Calculated properties

formula, space group, system, method, maximum local spin moment [Bohr magnetons]
NiCo8Nb2Ta, "Pmm2, no. 25", -, DFT (r2SCAN), 1.016
Sn4Cu3CaO12, "Im-3, no. 204", in the CaCu3Ru4O12 lattice, DFT-PBEsol, 0.580